## ScCsSe$_2$O$_8$ (space group No. 164)
DD-RSH-CAM results
lowest photon energy hν with α ≥ 10 μm⁻¹: 9.372 eV
589 nm reflectivity: 4.298 %
refractive index at 589 nm: 1.523
optical constant k at λ = 589 nm: 0.000
refractive index at 193 nm: 1.626
optical constant k at λ = 193 nm: 0.000

## ZrSeTe (space group No. 24), uniaxial strain ε = +0.5% along [010]
M06-2X results
lowest photon energy hν with α ≥ 10 μm⁻¹: 4.252 eV
589 nm reflectivity: 15.99 %
refractive index at 589 nm: 2.333
optical constant k at λ = 589 nm: 0.000
refractive index at 193 nm: 2.165
optical constant k at λ = 193 nm: 1.651

## potassium aluminum selenide (KAlSe$_2$) (space group No. 140), (001)-plane biaxial strain: +2.4%, cell clamped out of plane
r²SCAN results
lowest photon energy hν with α ≥ 10 μm⁻¹: 4.379 eV
589 nm reflectivity: 14.93 %
refractive index at 589 nm: 2.259
optical constant k at λ = 589 nm: 0.000
refractive index at 193 nm: 2.634
optical constant k at λ = 193 nm: 1.925

## NaBrF$_2$ (space group No. 166), (0001) in-plane biaxial strain of -3.6%
r²SCAN results
lowest photon energy hν with α ≥ 10 μm⁻¹: 5.372 eV
589 nm reflectivity: 6.768 %
refractive index at 589 nm: 1.703
optical constant k at λ = 589 nm: 0.001